First-principles data

Task: estimate the GGA-PBEsol result for ordered Ga0.25Al0.75As (Amm2, no. 38) (+3% [100] uniaxial strain) (remark: doubtful).
Answer: long-wavelength refractive index (mean over directions) 3.276
As measured, Ga0.25Al0.75As (alloy, F-43m) has a refractive index of 3.027 (film, at 1550 nm, m-line grating coupling).